First-principles data

monoclinic Cu₂SSe₃SiZn(010) (Cm), 15.4 Å film
functional: DFT (LDA)
electron affinity: 4.60 eV

cubic BCsH₄(001) (F-43m), 3.6 Å film
functional: DFT-PBEsol
electron affinity: 1.01 eV